DFT results

Task: estimate the transition-state theory on RPBE with PBEsol's prefactor result for a single Rh adatom at an A-type step on Rh(111) with In in every other edge site (remark: the same calculation in r2SCAN+rVV10 missed its lab check on barriers; the added element's arrangement is assumed).
Answer: single-path rate of adatom descent at the step via the hopping mechanism at 25 °C 0.043 s⁻¹, single-path rate of adatom descent at the step via the hopping mechanism at 100 °C 23 s⁻¹, single-path rate of adatom descent at the step via the hopping mechanism at 250 °C 31000 s⁻¹ and single-path rate of adatom descent at the step via the hopping mechanism at 400 °C 1.7e+06 s⁻¹

Q: What does transition-state theory on RPBE with PBEsol's prefactor give for a lone Ru adatom at a B-type step edge on the Ru(0001) surface (remark: the same calculation in r2SCAN+rVV10 missed its lab check on barriers; functionals disagree on its spin)?
A: The single-path rate of adatom descent at the step via the hopping mechanism at 25 °C is 7100 s⁻¹, the single-path rate of adatom descent at the step via the hopping mechanism at 100 °C is 380000 s⁻¹, the single-path rate of adatom descent at the step via the hopping mechanism at 250 °C is 3.5e+07 s⁻¹ and the single-path rate of adatom descent at the step via the hopping mechanism at 400 °C is 4.2e+08 s⁻¹.

Q: What does transition-state theory on RPBE with r2SCAN+rVV10's prefactor give for a single Mo adatom at an A step (with a square microfacet) of Ir(111) (remark: the same calculation in r2SCAN+rVV10 missed its lab check on barriers)?
A: The single-path rate of adatom descent at the step via the hopping mechanism at 25 °C is 0.0033 s⁻¹, the single-path rate of adatom descent at the step via the hopping mechanism at 100 °C is 3.6 s⁻¹, the single-path rate of adatom descent at the step via the hopping mechanism at 250 °C is 11000 s⁻¹ and the single-path rate of adatom descent at the step via the hopping mechanism at 400 °C is 900000 s⁻¹.

Q: What does transition-state theory on r2SCAN+rVV10 with RPBE's prefactor give for a single Co adatom at a B step (with a triangular microfacet) of Co(0001) (remark: this method missed its lab check on barriers)?
A: The single-path rate of adatom descent at the step via the hopping mechanism at 25 °C is 0.016 s⁻¹, the single-path rate of adatom descent at the step via the hopping mechanism at 100 °C is 12 s⁻¹, the single-path rate of adatom descent at the step via the hopping mechanism at 250 °C is 22000 s⁻¹ and the single-path rate of adatom descent at the step via the hopping mechanism at 400 °C is 1.4e+06 s⁻¹.

Q: What does transition-state theory on PBEsol with r2SCAN+rVV10's prefactor give for a single Ru atom adsorbed at an A-type, square-microfaceted step of Ag(111) (remark: the same calculation in r2SCAN+rVV10 missed its lab check on barriers; the adatom is metastable, as it's lower once it enters or rearranges the surface)?
A: The single-path rate of adatom descent at the step via the hopping mechanism at 25 °C is 0.073 s⁻¹, the single-path rate of adatom descent at the step via the hopping mechanism at 100 °C is 37 s⁻¹, the single-path rate of adatom descent at the step via the hopping mechanism at 250 °C is 44000 s⁻¹ and the single-path rate of adatom descent at the step via the hopping mechanism at 400 °C is 2.2e+06 s⁻¹.

Q: What does transition-state theory on r2SCAN+rVV10 give for a single Cu adatom at a close-packed step, with Sn in every second site of its edge, of Cu(100) (remark: this method missed its lab check on barriers; the adatom is metastable, as it's lower once it enters or rearranges the surface; the added element's arrangement is assumed)?
A: The single-path rate of adatom descent at the step via the hopping mechanism at 25 °C is 0.037 s⁻¹, the single-path rate of adatom descent at the step via the hopping mechanism at 100 °C is 25 s⁻¹, the single-path rate of adatom descent at the step via the hopping mechanism at 250 °C is 43000 s⁻¹ and the single-path rate of adatom descent at the step via the hopping mechanism at 400 °C is 2.7e+06 s⁻¹.

Task: estimate the transition-state theory on RPBE with r2SCAN+rVV10's prefactor result for a lone Al adatom at a B-type step edge on the Al(111) surface (remark: the same calculation in r2SCAN+rVV10 missed its lab check on barriers; only a scale, as the barrier is under 3 kT).
Answer: single-path rate of adatom descent at the step via the hopping mechanism at 250 °C 2e+11 s⁻¹ and single-path rate of adatom descent at the step via the hopping mechanism at 400 °C 3.4e+11 s⁻¹

Q: What does transition-state theory on r2SCAN+rVV10 give for a homoepitaxial Mo adatom at a close-packed step of Mo(110), Sb solute atoms sitting in every other site of the step edge (remark: this method missed its lab check on barriers; the adatom is metastable, as it's lower once it enters or rearranges the surface; the slab's magnetism may be an artefact; the added element's arrangement is assumed)?
A: The single-path rate of adatom descent at the step via the hopping mechanism at 25 °C is 1.3e-37 s⁻¹, the single-path rate of adatom descent at the step via the hopping mechanism at 100 °C is 1.2e-27 s⁻¹, the single-path rate of adatom descent at the step via the hopping mechanism at 250 °C is 2.5e-16 s⁻¹ and the single-path rate of adatom descent at the step via the hopping mechanism at 400 °C is 4.7e-10 s⁻¹.